Compound & Symmetry & System & expt. & Method & Remark & Bulk modulus B [GPa] \\
\hline
GaAlSc4N6 & Pmmn, #59 & 2 + 2 superlattice & - & PET-MAD-S 1.6+D3(BJ) (machine-learned potential) & - & 212 \\
PbSnPd4Ge2 & P2_1, #4 & 2 + 2 superlattice & - & PET-OMat-S (machine-learned potential) & - & 102 \\
Pb2SiGeC4 & P3m1 & 1 + 1 superlattice & - & PET-OMat-S (machine-learned potential) & - & 124 \\
zinc blende indium antimonide & F-43m, #216 & - & bulk modulus 47.4 GPa (zincblende) & DFT (r2SCAN) & - & 42 \\
PtPdZr2Si4 & Pm, #6 & 1 + 1 superlattice & - & PET-OMAD-S (machine-learned potential) & - & 156 \\
HgCd3Se2Te2 & P3m1, #156 & - & - & Stillinger-Weber (force field) & - & 47 \\
Bi2AlRuO6 & R3 & 1 + 1 superlattice & - & MACE-MPA-0 (machine-learned potential) & - & 107 \\
Ag4ThLa & P6/mmm, #191 & 1 + 1 superlattice & - & DFT (r2SCAN) & - & 69 \\
BiSn2Ni3Sb & Cm, #8 & 1 + 1 superlattice & - & PET-OMat-S (machine-learned potential) & - & 91 \\
MnCo3 & Pmm2 & - & - & MEAM (force field) & - & 188 \\
SnGeS2Se2 & P3m1, #156 & 1 + 1 superlattice & - & PBE+D3(BJ) & - & 36 \\
PtK2SeS & Pmmm, #47 & 1 + 1 superlattice & - & PET-MAD-S 1.6 (machine-learned potential) & - & 34 \\
Co2Al2WTi & Imm2, #44 & 1 + 1 superlattice & - & EAM (force field) & doubtful: it relaxed to a cell whose proportions differ from the given one's by over 8% & 145 \\
zinc blende SiGe & F-43m, #216 & 1 + 1 superlattice & - & DFT (LDA) & - & 83 \\
VSiC2 & P6_3mc, #186 & - & - & PET-MAD-S 1.6 (machine-learned potential) & - & 218 \\
Al2In2AsPSb2 & Pmm2, #25 & 1 + 1 superlattice & - & PET-MAD-S 1.6 (machine-learned potential) & - & 56 \\